According to HSE06 + one-dimensional multiphonon theory, the complex formed by hydrogen at an interstitial site and hydrogen at an interstitial site in monoclinic HfO$_{2}$ (P2$_{1}$/c) (total magnetic moment 0 μB for q = 0 and 1 μB for q = -1) (remark: one charge is never the lowest (negative U); one vibration describes it poorly; from an extrapolated curve; such values missed their lab check badly, and real capture can be far faster) has a direct multiphonon-emission cross section for conduction-band electron capture at 300 K, q = 0 of 6.5e-22 cm², a direct multiphonon-emission cross section for conduction-band electron capture at 450 K, q = 0 of 2.9e-19 cm², a direct multiphonon rate coefficient for electron capture at T = 300 K into the defect with initial charge q = 0 of 6.1e-15 cm³/s and an apparent activation energy for thermally activated electron capture, from σ$_{n}$(T) near 300 K, capture at charge 0 of 0.46 eV.
According to r2SCAN on r2SCAN+rVV10 geometries, the reaction B-N + H2 → B-H + H-N of one molecule with one B-N bond in amorphous sp² network of BN (single typical site: bond length 1.45 Å, B under attack with 3 N neighbors, departing N with 3 B neighbors and angles to the bond of 116° and 130°) (remark: the same calculation in r2SCAN+rVV10 missed its lab check on reaction energies; the glass is a bond-switching model; the attacked bond doesn't fully break) has a reaction energy relative to the gas-phase molecule and the pristine glass (negative = exothermic) of 0.24 eV.
At the PBEsol + Boltzmann transport with a constant mean free path level, D022 TaNi$_{3}$ (I4/mmm) (structure optimized with r2SCAN) (remark: the same calculation in r2SCAN missed its lab check) shows a low-field ordinary Hall constant at 295 K for a field applied along the a direction (positive if hole-like) of 1.20 ×10⁻¹⁰ m³/C, an ordinary Hall coefficient R$_{0}$ in the low-field limit (T = 295 K, H ∥ c, negative for electrons) of 0.450 ×10⁻¹⁰ m³/C and a direction-averaged ordinary low-field Hall coefficient R$_{H}$ at 295 K (negative for electrons) of 0.951 ×10⁻¹⁰ m³/C.
According to PBEsol + Landauer transport, the hcp Ru(0001) / 7 atomic planes of N-terminated rock-salt TiN(111) / CsCl-type RuAl(110) junction (listed from the bottom up, matched at 12:10:6 surface cells, strained by up to 3.8%, each crystal's close-packed rows turned from the last one's by 27° then 21°) (remark: the same calculation in r2SCAN missed its lab check on sharp joins of pure metals; an idealized interface) has a specific resistance of 2.05 fΩ m², a 1 − T̄ for electrons incident from the lower Ru (T̄ = mean transmission probability) of 77.9 %, a mean interface reflection probability for electrons from the upper RuAl of 73.0 % and a Landauer conductance per unit area of 0.3683 ×10¹⁵ S/m².
According to LAK with a full core hole on r2SCAN geometries, an O atom (neighbours Ga at 1.90 Å (which has 4 O), Zn at 1.99 Å (4 O), Zn at 2.05 Å (5 O), Zn at 2.21 Å (4 O)) in amorphous InGaZnO_x (In/Ga/Zn molar ratio 1/3/6) (undefected host, quenched structure no. 3, broadening width 1 eV, energies corrected to reproduce the experimental peak in ZnO) (remark: such values missed their lab check; a learned potential made the glass) has an E$_{onset}$ (O K-edge, σ = 0.25 Mb) of 532.10 eV, an intensity-weighted mean energy of the O K-edge absorption (528–548 eV) of 538.61 eV, a 1st peak energy in O K-XANES (of 3 peaks) of 534.4 eV, an O K-edge absorption peak energy (2nd of 3 peaks) of 539.0 eV and an O K-edge absorption peak energy (3rd of 3 peaks) of 545.2 eV.
At the transition-state theory on r2SCAN+rVV10 level, the reaction Si-H + H2 → Si-H + H2 of one molecule with one Si-H bond in Si$_{44}$N$_{62}$H$_{26}$ supercell representing amorphous SiN:H with 20 at% H (one site selected for low TS energy, d(Si–H) = 1.49 Å, attacked Si with 1 H and 3 N neighbors, leaving H with 1 Si) (remark: not checked against measurements; the glass is a bond-switching model; other bonds change too; no tunnelling or back reaction) shows a log10 of the pre-exponential factor in s⁻¹ at 900 °C, including the zero-point contribution of 11.8.
According to ωB97M-V//ωB97X-D3(BJ), e + Co(CO)$_{2}$(NO)(NH$_{3}$) → NO + Co(CO)$_{2}$(NH$_{3}$)+ + 2e (dissociative ionization, gas phase) (remark: not checked against measurements; spin-contaminated) has a 0 K thermochemical threshold energy of 7.37 eV.
At the rev-vdW-DF2 level, a 4-atom Cu cluster on bare α-MoO3(010) (lowest form found, unreacted with the surface) (remark: the same calculation in r2SCAN+rVV10 missed its lab check; may include a change of the surface itself) shows a cluster binding energy per atom vs. separated adatoms on the surface (positive = bound) of 0.07 eV, an energy to remove one atom from the cluster as an isolated adatom of 0.60 eV, a ΔE per atom relative to bulk metal of 0.81 eV, a cohesive energy per atom of the adsorbed cluster, including its bonding to the surface, vs. free atoms (positive = bound) of 2.78 eV and an energy required to break up into separate 2- and 2-atom clusters on the surface of 0.00 eV.